According to r2SCAN, h-TiAl2 (same cell size and shape as MoAl2) has a mean nearest-neighbor separation of 2.683 Å and an avg. NN distance at the Ti site (10 neighbors) of 2.730 Å.